{"formula": "Na2PbZnO4", "sg": "I-4", "xc": "r2SCAN+rVV10", "magnetic moment [Bohr magnetons per atom]": 0.00}
{"formula": "beta-Al₃Dy", "sg": "R3̄m, no. 166", "xc": "r2SCAN", "formation energy from the elements [eV atom⁻¹]": -0.46}
{"formula": "Ca(OCN)2", "sg": "Fdd2", "xc": "r2SCAN", "formation energy from the elements [eV atom⁻¹]": -1.23}
{"formula": "Sr(HSeO3)2", "sg": "P-1", "xc": "DD-r2SCANH with spin-orbit coupling", "calculated band gap [eV]": 7.50}
{"formula": "SnHI(CH₃)₂ model", "xc": "VASP (PBE-MBD)", "lattice energy of the crystal (U_L) [kJ mol⁻¹]": 70.2, "molar vol. [cm³/mol]": 91.0}
{"formula": "DyBi3O6", "sg": "R-3", "case": "(11-20) surface", "xc": "r2SCAN", "surface energy per unit area [J/m2]": 0.32}
{"formula": "hexagonal AcGe₂Pt₃", "sg": "P6/mmm, no. 191", "xc": "PBE", "atomic volume [Å3/atom]": 19.7}
{"formula": "tetragonal C₂La₂Ni (110)", "sg": "I4/mmm, no. 139", "xc": "r2SCAN", "surface energy per unit area [J/m2]": 0.83}
{"formula": "orthorhombic CaScSi", "sg": "Pnma, no. 62", "xc": "r2SCAN", "magnetic moment [Bohr magnetons per atom]": 0.33}
{"formula": "tetragonal CrO₆Y₂", "sg": "I4̄2m, no. 121", "xc": "HSE06", "calculated band gap [eV]": 3.69}
{"formula": "tetragonal Ag₂KSi₂ (101)", "sg": "I4/mmm, no. 139", "xc": "PBE", "surface energy per unit area [J/m2]": 0.43}
{"formula": "rhombohedral N₂PaRa (0001)", "sg": "R3̄m, no. 166", "case": "different surface termination", "xc": "r2SCAN", "surface energy per unit area [J/m2]": 0.92}
{"formula": "tetragonal BaMo₂P₂", "sg": "I4/mmm, no. 139", "xc": "PBE", "atomic volume [Å3/atom]": 21.0}
{"formula": "zinc-blende beryllium telluride", "xc": "r2SCAN", "atomic volume [Å3/atom]": 22.6}
{"formula": "2-nm TiN containing Mg-doped Σ5(210) grain boundaries", "xc": "Our DFT code (PBE) with saddles", "log₁₀ of the time to failure in hours": 5.13, "Cu solution energy [eV]": 0.913, "Cu migration barrier [eV]": 1.04, "interfacial energy of the grain boundary [J/m2]": 1.54}
{"formula": "Ge, doped with 10^20.5 cm⁻³ Ga, grown at 750 °C", "xc": "VASP (PBEsol)", "remark": "in holes, at the solubility limit", "doping limit in cm⁻³ (log10)": 20.87}